- amorphous HfO2 with 6.7 OH per nm², reaction O-H* + GaMe3 → O-GaMe2* + CH4 (GaMe3 = trimethylgallium) at a full inhibitor layer of (dimethylamino)trimethylsilane (bound by SiMe3(NMe2) + H* → SiC3H9* + C2H7N; 2.5 per nm²), less one molecule per cell,, 1.19 nm² cell: r²SCAN+rVV10 (remark: one patch of a glass that a learned potential made) QTAIM charge of the reacting Ga atom at the transition state 1.48 e, QTAIM charge of the reacting C atom at the transition state -0.49 e